First-principles data

Compound, Symmetry, System, Functional, Remark, Result
InAl4As2Sb3, No. 8, "(010) face, 4.3 Å film", PBEsol, -, ionization energy 5.22 eV
TiCoSi4, No. 166, -, optB86b-vdW, -, electronic density of states near the Fermi level (within about 0.2 eV) 0.320 states/eV per atom
Hf3Fe8Ga, Cm, -, PBEsol, -, lattice parameter along the a axis 8.338 Å; unit cell dimension b 4.814 Å; unit-cell edge length c 8.325 Å
AlB2-type zirconium diboride, No. 191, "(10-11) face, 12.9 Å film", HSE06, -, calculated energy gap 0.00 eV
Cu2Ga2Te3S, No. 5, -, PBEsol, -, formation energy -0.31 eV/atom
Sr8Cd2In2SnSi3, No. 42, -, PET-OMAD-S (machine-learned potential), -, transverse wave speed cT in a polycrystalline solid 2.079 km s⁻¹; elastic Debye temperature θD 217.6 K
Hg8Zn4Se6Te3S3, No. 8, -, PET-MAD-S 1.6 (machine-learned potential), -, formation energy -0.40 eV/atom
TiMnRuSn, No. 216, "Zn incorporated on the Mn sublattice, 1 in 8", PBEsol, -, "lattice parameter along the a axis 6.164 Å; doped-site bond distance d_avg, averaged over the 8 nearest neighbours 2.716 Å; lattice volume change on a per-atom basis 0.877 %"
LaSc3Lu4S12, No. 6, -, PBEsol, -, atomic volume 21.3 Å^3/atom
Ca2Ni3ZnSi4, No. 21, "Pd incorporated on the Ni sublattice (4-fold site), 1 in 9", r2SCAN, -, "lattice parameter along the a axis 5.657 Å; unit cell dimension b 5.668 Å; unit-cell edge length c 9.740 Å; doped-site bond distance d_avg, averaged over the 4 nearest neighbours 2.528 Å; lattice volume change on a per-atom basis 1.153 %"
IrIn2BiO8, No. 65, "(010) face, 10.4 Å film", HSE06, not the ground state, calculated energy gap 0.99 eV
Ti4MoAl3, No. 123, "neutral Ti-site vacancy, 32-atom cell", r2SCAN+D3(BJ)-ATM, -, electronic density of states near the Fermi level (within about 0.4 eV) 0.611 states/eV per atom
MnFe2Co2, No. 2, -, MEAM (force field), -, atomic volume 11.6 Å^3/atom
VCr2Co3Rh2, No. 12, -, SevenNet-0 (machine-learned potential), -, bulk modulus B 217 GPa
V5Mo4Rh, No. 123, "(110) face, 8.6 Å film", r2SCAN, -, work function Φ 4.68 eV
RhClI2, No. 12, "atomically thin sheet, 2 layers", r2SCAN+D3(BJ), -, electron effective mass 1.49 m0
CoCuSn2, No. 187, "(11-20) face, 4.0 Å film", HSE06, -, calculated energy gap 0.00 eV
ScCu2Si, No. 63, "neutral Si-site vacancy, 32-atom cell", HISS, -, electronic density of states near the Fermi level (within about 0.4 eV) 0.314 states/eV per atom
TaRe3S4Te4, No. 160, "As incorporated on the S sublattice (next to 3 Re), 1 in 16", PBEsol, -, electronic density of states near the Fermi level (within about 0.4 eV) 0.443 states/eV per atom
MgIn2VO6, No. 146, "neutral Mg antisite on the In site (site 2 of 2), 40-atom cell", PBEsol, -, electronic density of states near the Fermi level (within about 0.4 eV) 0.326 states/eV per atom; spin polarization ratio near the Fermi energy 89.94 %; total spin moment per cell 3 μB; largest on-site spin moment 0.727 μB
La3IrAu, No. 63, "neutral Ir antisite on the La site (4-fold site), 30-atom cell, from the pure elements", optB88-vdW, doubtful: it includes the strain energy of another functional's geometry, defect formation enthalpy ΔHf 2.83 eV
TiRh, No. 63, "(001) face, 8.5 Å film", PBEsol, -, work function Φ 4.46 eV
PtCu4, -, "(001) thin film, about 7 Å thick, with Co for the outermost Cu", HSEsol, -, work function Φ 4.60 eV
FeB2, P63/mmc, -, PBEsol+DMFT, -, largest paramagnetic-state d-shell local moment at long times 0.222 μB; max. instantaneous d moment 1.698 μB; quasiparticle mass enhancement 1.339